DFT results

Within PET-OMAD-S (machine-learned potential), Sr4As2O (space group I4/mmm) (-1.5% uniaxial strain along [110]) is found to have a ΔE vs. the undeformed cell of 1.678 meV/atom and a σ (uniaxial, tension positive) of -1.338 GPa.
ordered Hf₀.₄Zr₀.₆O₂ (space group R3̄m, #166) (at 10 GPa) was studied in PBE, where its conduction-band effective mass equals 0.97 m₀.
NaNbO3 (space group Pm) was studied in SevenNet-0 (machine-learned potential) (remark: doubtful), where its total-energy difference E − E_Pm3̄m equals -13.05 meV/atom.
Within SevenNet-l3i5 (machine-learned potential), Al₃LuO₆ (space group R3, #146) (ε_biax = +2.25% in the (112̄0) plane) is found to have a ΔE vs. the undeformed cell of 9.711 meV/atom and an average in-plane stress (σxx + σyy)/2 (tensile > 0) of 6.855 GPa.
Within vdW-DF-cx, AlB₅N₆ (space group P31m, #157) is found to have a conduction-band effective mass of 0.45 m₀.
Cu₃ScSe₃ (space group R3̄, #148) (at 5 GPa) was studied in mBJ, where its orientationally averaged effective hole mass (harmonic average) equals 0.410 m₀.
Bi₂O₆PbZr (space group R32, #155) was studied in HSE06, where its computed E_gap equals 1.82 eV.
SnSi2O6 (space group C2) (on the lattice of Si2GeO6) was studied in r2SCAN, where its conduction-band effective mass equals 0.54 m₀.
Co₇Fe₈Pt (space group P4/mmm, #123) was studied in SevenNet-l3i5 (machine-learned potential), where its polycrystalline shear modulus in the Voigt-Reuss-Hill approximation equals 52.05 GPa, its E_VRH equals 133.5 GPa, its stiffness matrix element C11 equals 100.1 GPa, its stiffness matrix element C12 equals 86.85 GPa, its stiffness matrix element C13 equals 108.5 GPa and its stiffness matrix element C33 equals 214.2 GPa.
NbO₈Zr₃ (space group R3̄m, #166) was studied in SevenNet-0 (machine-learned potential), where its ΔEf equals -3.06 eV/atom.
Within optB88-vdW, ordered W₀.₅Mo₀.₅SeTe (space group P3m1, #156) (ε_biax = -2% in the (0001) plane) is found to have a ΔE vs. the undeformed cell of 10.96 meV/atom and an average in-plane stress (σxx + σyy)/2 (tensile > 0) of -3.681 GPa.
Within PET-MAD-S 1.6 (machine-learned potential), BaMgF2Cl2 (space group R-3m) is found to have a stiffness matrix element C11 of 6.18 GPa, a stiffness matrix element C12 of 49.87 GPa, a stiffness matrix element C13 of 6.93 GPa, a stiffness matrix element C33 of 7.99 GPa and a stiffness matrix element C44 of 6.50 GPa.
CaO₆PbTi₂ (space group P4/mmm, #123) was studied in mBJ (remark: doubtful), where its conduction-band effective mass equals 0.82 m₀.
When unstrained Cu2GeHgS4 (high-temperature orthorhombic, Pmn21) is measured, the band gap is 1.6 eV. stannite-type Cu₂GeHgS₄ (ε_biax = -2% in the (001) plane) was studied in r2SCAN, where its computed E_gap equals 0.44 eV.
Within PBE, Bi₂FeMnO₆ (space group R3, #146) is found to have a ΔEf of -1.32 eV/atom.
Experimentally, MnZn3 (L1_2, Pm-3m) has a = 3.85 Å (alpha, stable below 320 C). L12 MnZn₃ (spin-paired calculation) was studied in PBE, where its cell parameter a equals 3.738 angstrom, its theoretical density equals 7.981 g/cm3 and its average nearest-neighbor distance equals 2.643 angstrom.